* Ba2MgN2 (space group I4/mmm): r2SCAN (remark: doubtful) formation energy per atom -0.6 eV per atom
* ZnInGaSe3Te (space group P1), -1.2% uniaxial strain along [100]: PET-OMAD-S (machine-learned potential) mean atomic volume 27 Å3/atom